Simulation summary

Formula & Space group & Case & Theory & Remark & Result & observed \\
\hline
ZrPt$_8$ & No. 139 & - & r²SCAN & - & density of states within about 0.2 eV of the Fermi level 0.891 states/eV per atom & - \\
LaAg$_2$InO$_2$Se$_2$ & No. 99 & on the lattice of LaAg2BiO2Se2 & rVV10 & - & calculated band gap 0.0 eV & - \\
Na$_6$PNbS$_8$ & No. 115 & - & r²SCAN & doubtful & mean electron mass 3.49 m_e & - \\
URh2Si2 & Fmmm & +2.25% biaxial strain in the (110) plane & GGA-PBEsol & - & density of states within about 0.4 eV of the Fermi level 1.561 states/eV per atom; largest spin moment on one atom 1.777 μB; energy relative to the unstrained cell 20.95 meV/atom; mean in-plane stress, positive in tension 8.818 GPa & unstrained URh2Si2 (ThCr2Si2 type, I4/mmm): ordered moment = 2 μB (for U) \\
K$_2$NiBr$_4$ & No. 139 & - & DFT-LDA & doubtful & volume 27 Å³/atom & - \\
Ti$_3$Ga & No. 139 & - & GGA-PBEsol & - & density of states within about 0.2 eV of the Fermi level 0.934 states/eV per atom; mean Fermi velocity 2.568 10⁵ m/s & - \\
In$_6$P$_3$AsSb$_2$ & No. 156 & - & GGA-PBEsol & - & shear modulus (Hill average) 24.35 GPa; Young's modulus (Hill average) 63.52 GPa; elastic constant C11 89.85 GPa; elastic constant C12 38.92 GPa; elastic constant C13 31.50 GPa; elastic constant C33 103.0 GPa & - \\
Si4Ge3Sn & Amm2 & - & mBEEF & - & volume 23 Å³/atom & - \\
hexagonal ZnTe & No. 186 & - & GGA-PBEsol & - & density 5.731 g/cm³; mean distance to the nearest neighbour 2.627 Å; lattice constant a 4.281 Å; lattice constant c 7.045 Å; mean distance from the Zn site to its 4 nearest neighbours 2.628 Å & a = 4.31, c = 7.09 Å (hexagonal high-temperature form, high-temperature form, above 430 C); ZnTe (zincblende, F-43m): density = 5.6 g/cm³ (300 K) \\
MgAg2Sn & P4/mmm & - & HISS & - & density of states within about 0.2 eV of the Fermi level 0.245 states/eV per atom & - \\
ZrTi2Ta6 & C2/m & - & HSE & - & volume 18 Å³/atom & - \\
Sr$_4$Sn$_3$Si & No. 25 & +3% uniaxial strain along [001], other dimensions held & DFT-LDA & - & density of states within about 0.2 eV of the Fermi level 0.440 states/eV per atom; energy relative to the unstrained cell 6.207 meV/atom; uniaxial stress, positive in tension 2.050 GPa & - \\